[r²SCAN] IO6RbRu (space group Imma, #74): calculated Eg = 0.63 eV
[DD-r2SCANH with spin-orbit coupling] vacancy-ordered double perovskite cesium hexabromopalladate: calculated Eg = 2.41 eV; vs experiment: band gap = 1.6 eV
[HSE06] CaLuO2(NO2) (space group Cmm2): calculated Eg = 3.19 eV
[r2SCAN+rVV10] CuK2LiTe2 (space group P-6m2, #187): calculated Eg = 1.19 eV